Within r²SCAN, the recoil ejection of Br from the surface of Si(100)-(2×1), with one H on each dimer atom, then modified (H replaced by Br: 0.8 per nm²) (kick along the outward normal to the Br atom, which has 1 Br-Si bond to the surface and is outermost, 1.18 nm² cell at 0 K) (remark: Bader's method divides the host's own bonds unreliably) is found to have a pre-recoil average Bader net charge of the silicon atoms bonded to it of 0.46 e.